compound; space group; method; density of states within about 0.2 eV of the Fermi level [states/eV per atom]
cubic magnesium hafnium carbide (MgHf3C); Pm-3m, no. 221; r2SCAN+SOC; 0.412